Simulation summary

Calculations on a neutral O vacancy (site 9 of 10) in TaNb3O10 (space group P1) (28-atom cell) with HSE06 yield a theoretical widest gap near the Fermi level of 2.069 eV and a theoretical gap between filled and empty levels of 1.324 eV.
With HSE06, we obtain for a (1 1 0)-oriented surface of L21 Ni2CuSb (6.3 Å film) a density of states within about 0.2 eV of the Fermi level of 0.315 states/eV per atom.
With r²SCAN+SOC, we obtain for the (110) surface of Nb2WMo8 (space group C2/m) (9.3 Å film) a work function of 3.7 eV.
With PBEsol, we obtain for a (1 0 0)-oriented surface of WVO4 (space group Pmn21) (5.6 Å film) a density of states within about 0.2 eV of the Fermi level of 0.418 states/eV per atom, a spin polarisation near the Fermi level of 37.88 % and a largest spin moment on one atom of 1.263 μB.
Calculations on a (1 1 0)-oriented surface of VWGeSi3 (space group P4mm) (9.0 Å film) with r²SCAN yield a theoretical band gap of 0.0 eV.
With EV93, we obtain for a (1 0 0)-oriented surface of CaZn2GaAl (space group I-4m2) (10.1 Å film) a work function of 3.5 eV.
With rVV10, we obtain for a sheet of ZrSnS2Se2 (space group C2/m) (1 layer) a density of states within about 0.2 eV of the Fermi level of 0.229 states/eV per atom.
With MACE-MPA-0 (machine-learned potential), we obtain for Co4Zn (space group I4/m) a formation energy of 0.0 eV/atom.
Calculations on substitutional Y on the Ti site in B11 TiAg (space group P4/nmm) (1 in 16) with HSE06 yield a density of states within about 0.4 eV of the Fermi level of 0.314 states/eV per atom.
With LDA, we obtain for a neutral Au vacancy defect (site 3 of 3) in Sr2MgAu4Ge3 (space group P-4m2) (30-atom cell, from the pure elements) (remark: doubtful: it includes the strain energy of another functional's geometry) a formation energy of 1.6 eV.
Calculations on As substituting for S (site 1 of 2) in ZrS2 (space group P63mc) (1 in 16) with LDA yield a theoretical widest gap near the Fermi level of 0.228 eV and a theoretical gap between filled and empty levels of 0.000 eV. In the lab, undoped ZrS2 (phase not stated) shows a band gap of 1.68 eV (indirect).
With r²SCAN+D4, we obtain for a (0 0 1)-oriented surface of orthorhombic UB2C (4.1 Å film) a surface energy of 3.3 J/m2.